crystal; system; method; remark; result
IrCl(CO)₃(ads) → IrCl(CO)₂(ads) + CO(ads) on B-covered Ir(111), initial B coverage 21.3 atoms nm⁻²; surface cell area 1.03 nm²; optB88-vdW//rev-vdW-DF2; "the same calculation in rev-vdW-DF2 missed its lab check on clean surfaces' barriers; the surface itself rearranges; an adsorbed state may be short-lived; the barrier may be too high, as the path starts above the reactants' lowest state; the search may have missed a lower arrangement of the layer"; activation barrier from the adsorbed reactant 0.88 eV
reaction Ru(CH3)Cp(CO)2* → Ru(CH3)(CO)2* + (Cp)* on Ru(0001) precovered with 6.3 CH3 per nm²; surface cell area 1.59 nm²; rev-vdW-DF2; "this method missed its lab check on clean surfaces' barriers; the layer rearranges into a higher form than its reference, and a lower one may exist; the search may have missed a lower arrangement of the layer; a lower path may have been missed; only an estimate, as no saddle converged"; "activation barrier from the adsorbed reactant 1.97 eV; energy of the transition state relative to the gas-phase reactant 0.75 eV"
reaction MoO2(acac)2* → MoO2(CH3C(O)CHC(CH2)O)(acac)* + H* on Mo(321) precovered with 7.8 O per nm²; 1.67 nm² cell, acac: acetylacetonate; RPBE//rev-vdW-DF2; -; "activation barrier from the adsorbed reactant 1.50 eV; energy of the transition state relative to the gas-phase reactant 0.67 eV"